DFT results

formula & space group & system & functional & remark & result \\
\hline
B-Nb2O5 & C2/c, No. 15 & P interstitial (P(i)) & DFT (r2SCAN) & this charge state isn't settled & Bader charge of the P atom (defect charge +5) 3.80 e; Bader charge of the P atom (defect charge +4) 3.79 e; Bader charge of the P atom (defect charge +2) 2.65 e; Bader charge of the P atom (defect charge -1) 0.50 e \\
an adatom of P on free-standing monolayer h-BN & - & - & hybrid DFT (HSE06) & such sites, shapes and spins missed their lab check & Bader charge of the P atom (charge -1) -0.24 e \\
1T-HfS2 & P-3m1, No. 164 & P substitutional on S (P(S)) & r2SCAN+rVV10 & this charge state isn't settled & Bader charge of the P atom (defect charge +3) 0.17 e; Bader charge of the P atom (defect charge 0) -1.01 e; Bader charge of the P atom (defect charge -1) -1.28 e \\
rhombohedral YOF & R-3m, No. 166 & P substitutional on F (P(F)) & DFT (r2SCAN) & - & Bader charge of the P atom (defect charge +6) 3.86 e; Bader charge of the P atom (defect charge +4) 2.30 e; Bader charge of the P atom (defect charge +2) 0.84 e; Bader charge of the P atom (defect charge 0) -0.50 e; Bader charge of the P atom (defect charge -1) -1.17 e; Bader charge of the P atom (defect charge -2) -1.64 e \\
cristobalite-like GeSe2 & I-42d, No. 122 & P substitutional on Se (P(Se)) & r2SCAN+rVV10 & - & Bader charge of the P atom (defect charge +1) -0.11 e; Bader charge of the P atom (defect charge 0) -0.26 e; Bader charge of the P atom (defect charge -1) -0.49 e \\
H-covered AlN(0001)-2×2 with N adatoms & - & neutral P atom on N's site, 1.00 nm² cell & r2SCAN+rVV10 & charges from the smooth valence density & Bader charge of the P atom (in an adatom's place) -0.99 e; Bader charge of the P atom (in the second atomic layer) -2.19 e; Bader charge of the P atom (in the fourth atomic layer) -2.26 e; Bader charge of the P atom (in the sixth atomic layer) -2.27 e \\
ferroelectric LiNbO3 & R3c & interstitial P & DFT (r2SCAN) & this charge state isn't settled & Bader charge of the P atom (defect charge +5) 3.88 e; Bader charge of the P atom (defect charge +3) 2.69 e; Bader charge of the P atom (defect charge -1) 0.15 e \\
zincblende GaAs & F-43m, No. 216 & P substitutional on Ga (P(Ga)) & DFT (r2SCAN) & - & Bader charge of the P atom (defect charge +2) -0.10 e; Bader charge of the P atom (defect charge +1) -0.05 e; Bader charge of the P atom (defect charge 0) 0.00 e \\
ferroelectric LiTaO3 & R3c & P on O's site & DFT (r2SCAN) & - & Bader charge of the P atom (defect charge +7) 3.90 e; Bader charge of the P atom (defect charge +5) 2.20 e; Bader charge of the P atom (defect charge +3) 1.29 e; Bader charge of the P atom (defect charge -1) -1.22 e \\
2H-WS2 & P63/mmc, No. 194 & P substitutional on S (P(S)) & r2SCAN+rVV10 & - & Bader charge of the P atom (defect charge -1) -0.58 e \\
tetragonal ordered Ge0.25Si0.75 & P-4m2, No. 115 & P interstitial (P(i)), an ordered alloy & DFT (r2SCAN) & may be far off, from a poor partition & Bader charge of the P atom (defect charge +1) -1.25 e; Bader charge of the P atom (defect charge 0) -1.38 e; Bader charge of the P atom (defect charge -1) -1.50 e \\
cubic diamond (C) & - & P substitutional (P(C)) & DFT (r2SCAN) & - & Bader charge of the P atom (defect charge +1) 3.28 e \\
orthorhombic ordered Hf0.5Zr0.5O2 & Cmmm, No. 65 & P interstitial (P(i)) & DFT (r2SCAN) & - & Bader charge of the P atom (defect charge +5) 3.86 e; Bader charge of the P atom (defect charge +3) 2.50 e; Bader charge of the P atom (defect charge -1) -0.29 e; Bader charge of the P atom (defect charge -3) -1.44 e; Bader charge of the P atom (defect charge -4) -1.53 e; Bader charge of the P atom (defect charge -5) -1.62 e \\
rutile (TiO2) & - & P substitutional on O (P(O)) & DFT (r2SCAN) & this charge state isn't settled & Bader charge of the P atom (defect charge +7) 3.90 e; Bader charge of the P atom (defect charge +5) 2.41 e; Bader charge of the P atom (defect charge -1) -0.79 e \\
cubic Y2O3 & - & P interstitial (P(i)) & DFT (r2SCAN) & - & Bader charge of the P atom (defect charge +5) 3.87 e; Bader charge of the P atom (defect charge +3) 2.29 e; Bader charge of the P atom (defect charge +1) 0.80 e; Bader charge of the P atom (defect charge -1) -0.48 e; Bader charge of the P atom (defect charge -3) -1.75 e \\
cubic MgO & Fm-3m, No. 225 & P interstitial (P(i)) & DFT (r2SCAN) & this charge state isn't settled & Bader charge of the P atom (defect charge +5) 3.82 e; Bader charge of the P atom (defect charge +3) 2.26 e; Bader charge of the P atom (defect charge 0) -0.18 e; Bader charge of the P atom (defect charge -1) -0.84 e \\
α-SnO & P4/nmm, No. 129 & P substitutional on Sn (P(Sn)) & r2SCAN+rVV10 & - & Bader charge of the P atom (defect charge +1) 2.30 e \\
wurtzite InN & - & P substitutional on In (P(In)) & DFT (r2SCAN) & - & Bader charge of the P atom (defect charge +2) 3.35 e \\
orthorhombic Sb2Se3 & Pnma, No. 62 & P substitutional on Sb (P(Sb)), on the 4c site with 6 Se neighbours at a mean 2.95 Å & r2SCAN+rVV10 & - & Bader charge of the P atom (defect charge +2) 0.42 e; Bader charge of the P atom (defect charge 0) 0.43 e; Bader charge of the P atom (defect charge -2) 0.10 e \\
monoclinic Ga2O3 & - & P substitutional on Ga (P(Ga)), on the 4i site with 4 O neighbours at a mean 1.85 Å & DFT (r2SCAN) & - & Bader charge of the P atom (defect charge +2) 3.88 e \\
3C-SiC & F-43m & interstitial P & DFT (r2SCAN) & this charge state isn't settled & Bader charge of the P atom (defect charge +1) -0.95 e \\
γ-InSe & R3m & interstitial P & r2SCAN+rVV10 & - & Bader charge of the P atom (defect charge +1) -0.55 e; Bader charge of the P atom (defect charge 0) -0.84 e; Bader charge of the P atom (defect charge -1) -1.08 e \\
YAG (Y3Al5O12) & Ia-3d & P on Al's site, on the 24d site with 4 O neighbours at a mean 1.77 Å & DFT (r2SCAN) & - & Bader charge of the P atom (defect charge +2) 3.89 e; Bader charge of the P atom (defect charge 0) 2.31 e \\
cubic ordered In0.75Al0.25As & P-43m, No. 215 & P interstitial (P(i)), an ordered alloy & r2SCAN+rVV10 & - & Bader charge of the P atom (defect charge +1) -0.46 e; Bader charge of the P atom (defect charge 0) -0.98 e \\
wurtzite ZnO & P63mc, No. 186 & P interstitial (P(i)) & DFT (r2SCAN) & the guest may have taken a host atom's site & Bader charge of the P atom (defect charge +5) 3.88 e; Bader charge of the P atom (defect charge +4) 3.87 e \\
β-Si3N4 & P63/m, No. 176 & P substitutional on N (P(N)), on the 6h site with 3 Si neighbours at a mean 1.74 Å & DFT (r2SCAN) & - & Bader charge of the P atom (defect charge +2) -0.86 e; Bader charge of the P atom (defect charge +1) -1.57 e; Bader charge of the P atom (defect charge 0) -2.07 e; Bader charge of the P atom (defect charge -2) -2.06 e \\
low quartz (SiO2) & - & P substitutional on O (P(O)) & DFT (r2SCAN) & this charge state isn't settled & Bader charge of the P atom (defect charge +5) 2.33 e; Bader charge of the P atom (defect charge +3) 0.84 e; Bader charge of the P atom (defect charge +2) 0.10 e; Bader charge of the P atom (defect charge +1) -0.59 e; Bader charge of the P atom (defect charge 0) -1.29 e; Bader charge of the P atom (defect charge -1) -1.93 e \\